DFT results

tetragonal Ni2ZrSc (P4/mmm) by r²SCAN+rVV10 => atomic volume 16.0 Å^3/atom